When hexagonal BaBi4Si3O13 [P6_3] (temperature: 300) is calculated with Boltzmann equation in PET-MAD, on a structure that the potential relaxed and DFT didn't, the phonon ⟨Γ/ω⟩ at 300 K (MLIP, BTE) is 12.32 %.

We ran Boltzmann equation in PET-MAD, on a structure that the potential relaxed and DFT didn't on Ag3Cd3GaS6 [P213] (temperature: 300) and found that its phonon ⟨Γ/ω⟩ at 300 K (MLIP, BTE) is 17.91 %.

When rhombohedral Sr2BiBr [R-3m] (temperature: 300) is calculated with Boltzmann equation in PET-MAD, on a structure that the potential relaxed and DFT didn't, the phonon ⟨Γ/ω⟩ at 300 K (MLIP, BTE) is 10.44 %.

We ran Boltzmann equation in PET-MAD, on a structure that the potential relaxed and DFT didn't on LaY(BH4)6 [Fm-3] (temperature: 300) and found that its phonon ⟨Γ/ω⟩ at 300 K (MLIP, BTE) is 12.31 %.